DFT-r2SCAN gives Zr8O2N3 (C2/m) a volume per atom of 14.8 Å³ per atom. DFT-r2SCAN gives Sr4RhBi (C2/c) a volume per atom of 37.2 Å³ per atom. DFT-r2SCAN predicts that Ca3La2Pd4 (P21/c) has a volume per atom of 25.2 Å³ per atom. DFT-r2SCAN gives Fe6NiP4 (P-6m2) a volume per atom of 11.4 Å³ per atom. DFT-r2SCAN gives Cs2B2S3O13 (P21/c) a volume per atom of 15.1 Å³ per atom. r2SCAN+rVV10 predicts that C8H12F6N4O6S2Zn (P-1) has a volume per atom of 10.7 Å³ per atom. DFT-r2SCAN gives CePuRh2P2 (P-3m1) a volume per atom of 18.7 Å³ per atom. DFT-r2SCAN predicts that Sc2MnNiGa4 (Amm2) has a volume per atom of 16.1 Å³ per atom. DFT-r2SCAN predicts that Pd8Ga2Sn (Immm) has a volume per atom of 15.5 Å³ per atom. DFT-r2SCAN predicts that ScFe4Zn8 (I4/mmm) has a volume per atom of 14.2 Å³ per atom. DFT-r2SCAN predicts that ScMg2Ag2 (Cmmm) has a volume per atom of 20.8 Å³ per atom. DFT-r2SCAN gives Nb2RuB2 (P4/mnc) a volume per atom of 11.8 Å³ per atom. DFT-r2SCAN predicts that BaPtZn (P-6m2) has a volume per atom of 26.1 Å³ per atom. r2SCAN+rVV10 gives Cs3Rb2BaI6 (C2/m) a volume per atom of 50.8 Å³ per atom. DFT-r2SCAN predicts that MnPt5Zn2 (I4/mmm) has a volume per atom of 14.6 Å³ per atom. DFT-r2SCAN predicts that FeRh2Pt (P4/mmm) has a volume per atom of 13.9 Å³ per atom. r2SCAN+rVV10 gives C18H12N6 (P-1) a volume per atom of 9.4 Å³ per atom. DFT-r2SCAN predicts that LaMnSe3 (Pnma) has a volume per atom of 23.2 Å³ per atom. DFT-r2SCAN predicts that Mg2PdAl6 (P-3m1) has a volume per atom of 17.8 Å³ per atom. DFT-r2SCAN predicts that SrAu6Al (P4/mmm) has a volume per atom of 20.9 Å³ per atom. r2SCAN+rVV10 predicts that SiH2Cl2 (Fdd2) has a volume per atom of 20.3 Å³ per atom. DFT-r2SCAN gives Mg2Co3MnS8 (R-3m) a volume per atom of 17.3 Å³ per atom. r2SCAN+U gives V4O3F9 (P1) a volume per atom of 12.6 Å³ per atom. r2SCAN+U gives KLiNpBr6 (P-31c) a volume per atom of 35.2 Å³ per atom. r2SCAN+rVV10 predicts that Rb2TlInBr4 (P2/m) has a volume per atom of 38.0 Å³ per atom. DFT-r2SCAN predicts that Hf3Rh2CuZn3 (P-62m) has a volume per atom of 16.2 Å³ per atom. DFT-r2SCAN gives LaRh5P2 (Immm) a volume per atom of 15.7 Å³ per atom. DFT-r2SCAN predicts that La2CuZn3 (Fmmm) has a volume per atom of 22.1 Å³ per atom. DFT-r2SCAN predicts that Zn2SiO5 (Imm2) has a volume per atom of 13.6 Å³ per atom. DFT-r2SCAN gives CaAu2Sn (Fm-3m) a volume per atom of 21.6 Å³ per atom. DFT-r2SCAN predicts that FeRu5Ga6 (Immm) has a volume per atom of 13.5 Å³ per atom. DFT-r2SCAN predicts that YMgAu2 (Fm-3m) has a volume per atom of 20.5 Å³ per atom.